At the HSE level, interstitial H at the Σ3 (111)[1-10] symmetric tilt grain boundary in diamond-cubic Si (charge 0, one solute atom per 1.16 nm²) (remark: not checked against measurements) shows a solute trapping energy at the most stable trap site relative to an interstitial site in bulk Si, negative if trapped of -0.02 eV.